formula; symmetry; case; functional; remark; surface energy [J/m²]; experimental value
MgLi2; Cmcm; (100) surface plane, 7.3 Å thick layer; PET-MAD-S 1.6 (machine-learned potential); -; 0.59; -
TaMo; Cmmm; (100) surface, 11.2 Å film; GGA-PBE; doubtful: it includes the strain energy of another functional's geometry; 3.27; -
Ga5PAs4; R3m; (11-20) surface, 7.9 Å film; revTPSS; doubtful: it includes the strain energy of another functional's geometry; 0.60; -
FeCoNi; Imm2; (010) surface, 7.0 Å film; PET-OMat-S (machine-learned potential); -; 2.50; -
Zr2CN; P4/mmm; (110) surface, 6.9 Å film; r²SCAN; -; 1.62; -
Ag2In3; P-3m1; (10-10) surface, 8.1 Å film; GGA-PBEsol; -; 0.71; -
theta-alumina; C2/m; (100) surface plane, 17.2 Å thick layer; PET-OMAD-S (machine-learned potential); -; 0.73; Al2O3 (phase not stated): mean surface energy = 0.905 J/m² (face)
titanium orthosilicate; Cmmm; (100) surface plane, 15.6 Å thick layer; rigid-ion Morse (force field); -; 1.96; -
Al3P2As; Pmn2_1; (100) surface plane, 5.9 Å thick layer; GGA-PBE; -; 0.87; -
GaSr3N3; P6_3/m; (0001) surface plane, 8.1 Å thick layer; GGA-PBE; doubtful: it includes the strain energy of another functional's geometry; 0.47; -
Zn2SSe; P6_3mc; (10-10) surface plane, 6.7 Å thick layer; GGA-PBEsol; -; 0.49; -
Pb5Se3Te2; C2/m; (110) surface plane, 8.3 Å thick layer; rSCAN; doubtful: it includes the strain energy of another functional's geometry; 0.37; -
ZrTi2N3; I4/mmm; (110) surface, 8.8 Å film; RPBE; doubtful: it includes the strain energy of another functional's geometry; 1.00; -
CuZrSiAs; P4/nmm; (100) surface plane, 3.6 Å thick layer; GGA-PBE; doubtful: it includes the strain energy of another functional's geometry; 1.41; -
silver copper sulfide; Cmcm; (100) surface plane, 5.9 Å thick layer; MACE-MPA-0 (machine-learned potential); -; 0.18; -
rutile GeO2; P42/mnm; (110) surface, 9.4 Å film; revPBE+D3(BJ); doubtful: it includes the strain energy of another functional's geometry; 1.42; -
HfWN2; P-6m2; (11-20) surface, 8.9 Å film; GGA-PBEsol; doubtful: it includes the strain energy of another functional's geometry; 2.14; -
Al3Ga2As3Sb2; Cm; (010) surface plane, 8.4 Å thick layer; PET-OMAD-S (machine-learned potential); -; 0.61; -
manganese pyrovanadate; C2/m; (110) surface plane, 10.0 Å thick layer; PBE+U; doubtful: it includes the strain energy of another functional's geometry; 0.43; -
rock-salt HfN; Fm-3m; (001) surface, 11.3 Å film; GGA-PBE; doubtful: it includes the strain energy of another functional's geometry; 1.38; -
WGeSi; I4mm; (110) surface plane, 11.5 Å thick layer; GGA-PBE; doubtful: it includes the strain energy of another functional's geometry; 1.95; -
Nb4CNS2; P-3m1; (11-20) surface plane, 5.0 Å thick layer; GGA-PBE; -; 1.42; -
MnBi; P63/mmc; (11-20) surface, 6.3 Å film; PET-OMat-S (machine-learned potential); -; 0.76; -
W2MoSi6; C222; (001) surface, 6.6 Å film; SCAN; doubtful: it includes the strain energy of another functional's geometry; 2.29; -